Computed values

Al2BiAs (I-42d)
functional: r2SCAN with spin-orbit coupling
overall proportion of VBM spin polarization along one axis from r2SCAN: 50 %
CB-edge spin splitting Δ_c from r2SCAN: 0.000 meV
CBM k-linear spin-splitting strength (r2SCAN+SOC): 0.01 eV Å
proportion of Rashba-type spin texture at the CB edge calculated with r²SCAN: 0.00 %
valley splitting at the valence band maximum (r2SCAN): 0.000 meV

chalcopyrite CuGaTe2
functional: r2SCAN with spin-orbit coupling
overall proportion of VBM spin polarization along one axis from r2SCAN: 50 %
CB-edge spin splitting Δ_c from r2SCAN: 0.000 meV
CBM k-linear spin-splitting strength (r2SCAN+SOC): 0.03 eV Å
proportion of Rashba-type spin texture at the CB edge calculated with r²SCAN: 0.00 %
valley splitting at the valence band maximum (r2SCAN): 0.000 meV

tetragonal copper magnesium tin telluride (Cu2MgSnTe4) (I-42m)
functional: r2SCAN with spin-orbit coupling
overall proportion of VBM spin polarization along one axis from r2SCAN: 50 %
CB-edge spin splitting Δ_c from r2SCAN: 0.000 meV
CBM k-linear spin-splitting strength (r2SCAN+SOC): 0.30 eV Å
proportion of Rashba-type spin texture at the CB edge calculated with r²SCAN: 0.00 %
fraction of the CBM spin texture along a single axis (r2SCAN): 50 %
r2SCAN overall share of conduction-band-edge spins along a single axis: 50 %